First-principles data

Task: estimate the r2SCAN+U result for orthorhombic Mn$_2$InO$_5$ (space group #63).
Answer: log moment slope with log volume 0.49 and hydrostatic bulk modulus 152 GPa

Q: What does r²SCAN give for Mg2Pt4CuSi3 (space group P-4m2)?
A: The formation energy is -0.65 eV/atom.

Task: estimate the r²SCAN result for tetragonal Pd$_6$AgSn (space group #123).
Answer: states at the Fermi level per eV per atom of its element (Pd 4d) 0.71, states at the Fermi level per eV per atom of its element (Ag 4d) 0.15, states at the Fermi level per eV per atom of its element (Sn 5s) 0.20 and states at the Fermi level per eV per atom of its element (Sn 5p) 0.28

Task: estimate the r²SCAN result for AlIrF6 (space group R-3).
Answer: bulk over shear modulus 1.23, longitudinal sound speed 4.26 km/s, transverse sound speed 2.66 km/s, mean sound speed 2.93 km/s, Debye temperature 389 K and minimum lattice thermal conductivity 1.1 W/(m K)

Task: estimate the r²SCAN result for monoclinic CuAsO$_4$ (space group #15).
Answer: distance to the next valence band 0.00 eV

Task: estimate the r2SCAN+U result for orthorhombic MnCr$_2$MoO$_8$ (space group #65).
Answer: states at the Fermi level per eV per atom of its element (Mn 3d) 0.085, states at the Fermi level per eV per atom of its element (Cr 3d) 0.58, states at the Fermi level per eV per atom of its element (Mo 4d) 0.29 and states at the Fermi level per eV per atom of its element (O 2p) 0.20

Task: estimate the r2SCAN+U result for tetragonal K$_4$CuV$_5$O$_{15}$Cl (space group #75).
Answer: magnetic moment 0.04 μB/atom

Task: estimate the HSE06 result for Sr11Sb10 (space group I4/mmm).
Answer: sizes of the largest moments within atomic spheres (Sb) 0.12 μB

Q: What does r2SCAN+rVV10 give for TlPuCl5 (space group C2/c)?
A: The magnetic moment is 0.57 μB/atom.

Q: What does r2SCAN+rVV10 give for monoclinic Cs$_2$(O$_2$)Cl (space group #12)?
A: The electron effective mass is 6.10 m_e.

Task: estimate the r2SCAN+rVV10 result for tetragonal AgAuAl$_2$Te$_4$ (space group #121).
Answer: electron mass (in the ab plane) 0.11 m_e and electron mass (along c) 0.18 m_e

Task: estimate the r2SCAN+rVV10 shifted to the HSE06 gap result for SrAgBiTe3 (space group P21/m).
Answer: refractive index at long wavelengths 3.40, electronic permittivity 11.6, refractive index at 589 nm 4.59, birefringence at long wavelengths 0.137, birefringence at 589 nm 0.552 and onset of direct absorption at 1 per μm 1.86 eV

Q: What does HSE06 give for monoclinic KFe$_2$(PO$_4$)$_2$ (space group #14)?
A: The theoretical band gap is 1.74 eV.

Q: What does r²SCAN give for monoclinic SrGa$_2$O$_4$ (space group #14)?
A: The bulk over shear modulus is 2.26, the longitudinal sound speed is 5.42 km/s, the transverse sound speed is 2.86 km/s, the mean sound speed is 3.20 km/s, the Debye temperature is 394 K and the minimum lattice thermal conductivity is 1.1 W/(m K).

Task: estimate the r2SCAN+U result for orthorhombic CrIrO$_4$ (space group #65).
Answer: absorption of a small sphere in water (400 to 700 nm) 12 μm²/μm³ and absorption of a small sphere in water (700 to 1350 nm) 11 μm²/μm³

Q: What does r2SCAN+rVV10 give for RbK(NH2)2 (space group Pm)?
A: The mean Bader basin volume (Rb) is 26.5 Å³, the mean Bader basin volume (K) is 21.8 Å³, the mean Bader basin volume (N) is 21.4 Å³ and the mean Bader basin volume (H) is 4.7 Å³.

Q: What does r²SCAN give for AgZnAsO4 (space group I-4)?
A: The electron density of states mass is 0.36 m_e, the effective density of conduction states at 300 K is 5.4e+18 per cm³, the distance to the next conduction band is 4.75 eV, the hole mass is 2.5 m_e, the hole density of states mass is 9.0 m_e and the effective density of valence states at 300 K is 6.7e+20 per cm³.

Task: estimate the r²SCAN result for KScP2O7 (space group P21/c).
Answer: formation energy -2.87 eV/atom

Q: What does r²SCAN give for rhombohedral Ca$_2$Rh$_3$Pt (space group #166)?
A: The elastic constant (C11) is 226 GPa, the elastic constant (C12) is 106 GPa, the elastic constant (C13) is 90.7 GPa, the elastic constant (C33) is 247 GPa, the elastic constant (C44) is 65.2 GPa and the elastic constant (C14) is 14.5 GPa.

Task: estimate the r²SCAN result for monoclinic Cr$_2$OSe (space group #11).
Answer: nearest neighbours (Cr–O) 1.98 Å and nearest neighbours (Cr–Se) 2.56 Å

Q: What does r2SCAN+rVV10 give for C3H6N4O5 (space group P21/c)?
A: The electron mass (at 3° from a) is 5.7 m_e, the electron mass (along b) is 8.1 m_e and the electron mass (at 3° from the normal to the ab plane) is 27 m_e.

Q: What does r²SCAN give for rhombohedral Sr$_6$YAl(BO$_3$)$_6$ (space group #148)?
A: The elastic constant (C15) is 7.0 GPa.

Q: What does r²SCAN give for cubic WMo$_3$ (space group #223)?
A: The field gradient Vzz (W) is 0.00 ×10²¹ V/m², the field gradient Vzz (Mo) is 3.59 ×10²¹ V/m², the field gradient's asymmetry (Mo) is 0.00, the quadrupole coupling size (Mo) is 1.91 MHz and the highest NQR line (Mo) is 0.572 MHz.

Q: What does r²SCAN give for orthorhombic Y$_2$Rh$_4$Ga$_5$ (space group #69)?
A: The volume is 17.8 Å³/atom.

Task: estimate the r2SCAN+rVV10 shifted to the HSE06 gap result for monoclinic C$_{11}$H$_{10}$Cl$_2$N$_2$ (space group #9).
Answer: refractive index at 589 nm (along a) 1.84, refractive index at 589 nm (along b) 1.89 and refractive index at 589 nm (perpendicular to the ab plane) 2.01

Q: What does r²SCAN give for orthorhombic Mg$_2$Cu$_2$Ga (space group #71)?
A: The elastic constant (C44) is 25.7 GPa, the elastic constant (C55) is 30.2 GPa and the elastic constant (C66) is 67.2 GPa.

Q: What does r2SCAN+rVV10 give for triclinic GeSbF$_5$ (space group #1)?
A: The nearest neighbours (Ge–F) is 1.81 Å and the nearest neighbours (Sb–F) is 1.93 Å.

Task: estimate the r²SCAN result for Ni3Cu4Zn (space group C2/m).
Answer: magnetic moment 0.00 μB/atom

Task: estimate the r²SCAN result for orthorhombic Mn$_3$Si (space group #25).
Answer: mean Bader charge (Mn) 0.21 e and mean Bader charge (Si) -0.63 e

Task: estimate the r2SCAN+U+rVV10 result for monoclinic FeC$_4$O$_4$Br$_2$ (space group #5).
Answer: nearest neighbours (C–O) 1.13 Å, nearest neighbours (Fe–C) 1.81 Å and nearest neighbours (Fe–Br) 2.47 Å

Task: estimate the HSE06 result for Gd2GeBr2 (space group P-3m1).
Answer: theoretical least direct gap 0.48 eV

Task: estimate the r²SCAN result for LaPd2Zn9 (space group I41/amd).
Answer: width of hyperbolic range 0.00 eV and mean interband ε2 from 800 to 2500 nm 55